Relaxed structures from a DFT study of the reaction chd* → cyclo[CH2CHCHCHCHCH]* + H* on Mo(110) precovered with 2.7 CH2CHCH2 per nm²

They can include metastable forms and reference structures, such as a clean host or a free molecule. Learned potentials proposed many of the starting structures, and made any amorphous part.

A slab (C9H15Mo64), relaxed in rev-vdW-DF2 with the first 32 atoms held:
88
Lattice="10.9074 0 0 -3.6358 10.2836 0 0 0 25" pbc="T T F"
Mo 0 0 6
Mo 2.727 0 6
Mo 5.454 0 6
Mo 8.181 0 6
Mo -0.909 2.571 6
Mo 1.818 2.571 6
Mo 4.545 2.571 6
Mo 7.272 2.571 6
Mo -1.818 5.142 6
Mo 0.909 5.142 6
Mo 3.636 5.142 6
Mo 6.363 5.142 6
Mo -2.727 7.713 6
Mo 0 7.713 6
Mo 2.727 7.713 6
Mo 5.454 7.713 6
Mo 0.909 1.285 8.226
Mo 3.636 1.285 8.226
Mo 6.363 1.285 8.226
Mo 9.089 1.285 8.226
Mo 0 3.856 8.226
Mo 2.727 3.856 8.226
Mo 5.454 3.856 8.226
Mo 8.181 3.856 8.226
Mo -0.909 6.427 8.226
Mo 1.818 6.427 8.226
Mo 4.545 6.427 8.226
Mo 7.272 6.427 8.226
Mo -1.818 8.998 8.226
Mo 0.909 8.998 8.226
Mo 3.636 8.998 8.226
Mo 6.363 8.998 8.226
Mo 4.56 2.589 10.442
Mo -1.813 5.129 10.449
Mo 0.916 5.128 10.444
Mo 8.146 7.711 10.44
Mo 2.721 0.004 10.484
Mo 5.454 0.011 10.452
Mo -0.893 2.53 10.476
Mo 1.813 2.559 10.471
Mo 7.287 2.564 10.463
Mo 3.617 5.148 10.457
Mo 6.362 5.131 10.46
Mo 0.012 7.715 10.466
Mo 2.724 7.724 10.475
Mo 5.447 7.705 10.486
Mo 4.56 10.274 10.484
Mo 7.269 10.272 10.458
Mo -0.953 6.416 12.54
Mo 6.381 1.306 12.609
Mo 9.112 1.283 12.615
Mo 3.684 1.355 12.594
Mo 0.019 3.85 12.621
Mo 2.82 3.908 12.597
Mo 5.518 3.866 12.597
Mo 8.171 3.86 12.604
Mo 4.568 6.448 12.6
Mo -1.773 9.046 12.635
Mo 3.542 9.047 12.618
Mo 0.983 1.298 12.746
Mo 7.375 6.392 12.657
Mo 0.911 8.993 12.675
Mo 6.338 8.951 12.734
Mo 1.774 6.372 12.76
C 0.194 5.517 14.355
C 4.76 8.12 14.357
C 2.355 1.324 14.576
H 0.039 4.392 14.598
C 2.614 5.219 14.639
H 4.642 7.011 14.603
C 7.162 7.748 14.606
C -0.639 9.151 14.577
H 3.467 1.523 14.697
H 2.426 4.114 14.744
H 6.909 6.64 14.707
H 0.418 9.526 14.739
H -0.709 6.037 14.763
H 3.873 8.667 14.78
C -1.645 10.211 14.757
C 1.45 6.03 14.904
C 6.035 8.602 14.883
H 8.086 7.965 15.142
H 1.83 2.054 15.206
H 3.536 5.486 15.161
H -0.791 8.263 15.204
H -2.49 9.998 15.418
H 1.458 6.841 15.637
H 6.077 9.422 15.604
